Computed values

amorphous HfF₄ (a-HfF₄), reaction Hf* + F* + HNMe2(g) → Hf(NMe2)* + HF(g) at a top Hf atom (originally bonded to 6 F), 1.39 nm² cell; rev-vdW-DF2//r²SCAN+rVV10 (remark: not checked against measurements; one site of one small amorphous model); reaction energy of the ligand's uptake: 0.77 eV
(110)-oriented MgF₂ surface, reaction Mg(CH3)* + F* + CH4(g) → Mg(CH3)2* + HF(g) at a top Mg atom (originally bonded to 5 F), 1.58 nm² cell; r²SCAN+rVV10 (remark: not checked against measurements; a state may be metastable); reaction energy of the ligand's uptake: 3.64 eV
amorphous Al₂O₃ with an unpassivated surface, reaction AlCl3* + NH3(g) → AlCl3(NH3)* at a top Al atom (originally bonded to 3 O), 1.11 nm² cell; ωB97M-V//r²SCAN+rVV10 (remark: not checked against measurements; a state may be metastable; one patch of a glass that a learned potential made); reaction energy of the ligand's uptake: -1.24 eV
clean bixbyite In₂O₃(111), reaction InCl3(N2H4)* + N2H4(g) → InCl3(N2H4)2* at a top In atom (originally bonded to 5 O), 1.78 nm² cell; HSE06-D3(BJ)//r²SCAN+rVV10 (remark: not checked against measurements; a state may be metastable); reaction energy of the ligand's uptake: -1.32 eV
(111)-oriented CaF₂ surface, reaction Ca* + F* + CH4(g) → Ca(CH3)* + HF(g) at a top Ca atom (originally bonded to 7 F), 1.52 nm² cell; ωB97M-V//r²SCAN+rVV10 (remark: not checked against measurements); reaction energy of the ligand's uptake: 3.14 eV
amorphous AlF3, reaction Al* + F* + Al(CH3)3(g) → Al(CH3)* + AlF(CH3)2(g) at a top Al atom (originally bonded to 5 F), 1.39 nm² cell; rev-vdW-DF2//r²SCAN+rVV10 (remark: not checked against measurements; one site of one small amorphous model); reaction energy of the ligand's uptake: -0.29 eV
(100) crystal plane of beta-phase ZrF₄, as a surface, reaction ZrBr* + F* + HBr(g) → ZrBr2* + HF(g) at a top Zr atom (originally bonded to 6 F), 1.54 nm² cell; HSE06-D3(BJ)//r²SCAN+rVV10 (remark: not checked against measurements; a state may be metastable); reaction energy of the ligand's uptake: 0.23 eV
(010)-oriented YF₃ surface, reaction YCl2* + F* + HCl(g) → YCl3* + HF(g) at a top Y atom (originally bonded to 8 F), 1.66 nm² cell; ωB97M-V//r²SCAN+rVV10 (remark: not checked against measurements); reaction energy of the ligand's uptake: 0.10 eV
fluorinated anatase TiO2(101), with 10.3 F per nm², reaction Ti* + F* + Hhfac(g) → Ti(hfac)* + HF(g) at a top Ti atom (originally bonded to 4 O and 2 F), 1.16 nm² cell; ωB97M-V//r²SCAN+rVV10 (remark: not checked against measurements); reaction energy of the ligand's uptake: 0.17 eV
fluorinated monoclinic HfO2(-111), with 18.3 F per nm², reaction HfCl2* + F* + SiCl4(g) → HfCl3* + SiFCl3(g) at a top Hf atom (originally bonded to already come out onto the surface, 6.3 Å from its site, and has 6 F), in a rebuilt form of the surface, 1.31 nm² cell; ωB97M-V//r²SCAN+rVV10 (remark: not checked against measurements; the surface has many rebuilt forms, and lower ones may exist; the surface is metastable, as it has a lower form); reaction energy of the ligand's uptake: -0.28 eV
amorphous SiO₂ surface with an F coverage of 4.1 nm⁻², reaction Si* + F* + CH4(g) → Si(CH3)* + HF(g) at a top Si atom (originally bonded to 3 O and 1 F), 1.45 nm² cell; HSE06-D3(BJ)//r²SCAN+rVV10 (remark: not checked against measurements; one patch of a glass that a learned potential made); reaction energy of the ligand's uptake: 1.32 eV
ScF₃ (100) facet at its site of sixfold coordination, reaction Sc* + F* + Hacac(g) → Sc(acac)* + HF(g) at a top Sc atom (originally bonded to 6 F), 1.62 nm² cell; RPBE//r²SCAN+rVV10 (remark: not checked against measurements); reaction energy of the ligand's uptake: -0.15 eV
(1̄11) crystal plane of beta-phase ZrF₄, as a surface, reaction Zr(hfac)2* + F* + Hhfac(g) → Zr(hfac)3* + HF(g) at a top Zr atom (originally bonded to 6 F), 1.80 nm² cell; HSE06-D3(BJ)//r²SCAN+rVV10 (remark: not checked against measurements; a state may be metastable); reaction energy of the ligand's uptake: 0.20 eV
amorphous AlOF (a-AlOF), reaction Al(HCOO)* + F* + HCOOH(g) → Al(HCOO)2* + HF(g) at a top Al atom (originally bonded to 4 F and 2 O), in a rebuilt form of the surface, 1.39 nm² cell; r²SCAN+rVV10 (remark: not checked against measurements; a state may be metastable; one site of one small amorphous model); reaction energy of the ligand's uptake: 0.02 eV
F-terminated bixbyite Y₂O₃(111) (3.1 F nm⁻²), reaction Y(acac)* + F* + Sn(acac)2(g) → Y(acac)2* + SnF(acac)(g) at a top Y atom (originally bonded to 3 O and 3 F), 1.94 nm² cell; rev-vdW-DF2//r²SCAN+rVV10 (remark: not checked against measurements; a state may be metastable); reaction energy of the ligand's uptake: 0.05 eV
Ag(111) with an adatom, reaction AgI* + PMe3(g) → AgI(PMe3)* at the added Ag atom (originally bonded to 3 Ag), 1.80 nm² cell; RPBE//r²SCAN+rVV10 (remark: not checked against measurements); reaction energy of the ligand's uptake: -0.73 eV
surface-fluorinated β-Ga₂O₃(010), 11.6 F nm⁻², reaction Ga(CH3CN)* + CH3CN(g) → Ga(CH3CN)2* at a top Ga atom (originally bonded to 3 F and 2 O), 1.37 nm² cell; HSE06-D3(BJ)//r²SCAN+rVV10 (remark: not checked against measurements; a state may be metastable; the surface is metastable, as it has a lower form); reaction energy of the ligand's uptake: -0.33 eV
SnF4(001), reaction Sn(CH3)2* + F* + Al(CH3)3(g) → Sn(CH3)3* + AlF(CH3)2(g) at a top Sn atom (originally bonded to 6 F), 1.65 nm² cell; ωB97M-V//r²SCAN+rVV10 (remark: not checked against measurements; a state may be metastable); reaction energy of the ligand's uptake: -0.40 eV
bare m-HfO₂(1̄11) surface, reaction Hf(OiPr)2* + iPrOH(g) → Hf(OiPr)3* + H* (on O) at a top Hf atom (originally bonded to 6 O), 1.31 nm² cell; HSE06-D3(BJ)//r²SCAN+rVV10 (remark: not checked against measurements; a state may be metastable; crowded by its periodic images); reaction energy of the ligand's uptake: -0.51 eV
fluorinated wurtzite ZnO (101̄0) surface with an F coverage of 11.9 nm⁻², reaction Zn(dmae)* + F* + Hdmae(g) → Zn(dmae)2* + HF(g) (dmae = 2-dimethylaminoethoxide) at a top Zn atom (originally bonded to 4 F and 1 O), 1.34 nm² cell; HSE06-D3(BJ)//r²SCAN+rVV10 (remark: not checked against measurements; the surface is metastable, as it has a lower form); reaction energy of the ligand's uptake: -0.20 eV
clean MgO(100), reaction Mg* + iPrOH(g) → Mg(OiPr)* + H* (on O) at a top Mg atom (originally bonded to 5 O), 1.41 nm² cell; ωB97M-V//r²SCAN+rVV10 (remark: not checked against measurements; a state may be metastable); reaction energy of the ligand's uptake: 0.35 eV
GaF3(01-12) at its fivefold site, reaction GaI* + F* + SiI4(g) → GaI2* + SiFI3(g) at a top Ga atom (originally bonded to 5 F), 2.01 nm² cell; ωB97M-V//r²SCAN+rVV10 (remark: not checked against measurements; a state may be metastable); reaction energy of the ligand's uptake: -0.45 eV
LiF(100), reaction Li* + F* + HI(g) → LiI* + HF(g) at a top Li atom (originally bonded to 5 F), 1.18 nm² cell; ωB97M-V//r²SCAN+rVV10 (remark: not checked against measurements); reaction energy of the ligand's uptake: 0.41 eV
(011̄2)-oriented InF₃ surface, reaction In* + F* + CH3OH(g) → In(OCH3)* + HF(g) at a top In atom (originally bonded to 6 F), 1.17 nm² cell; ωB97M-V//r²SCAN+rVV10 (remark: not checked against measurements); reaction energy of the ligand's uptake: 0.11 eV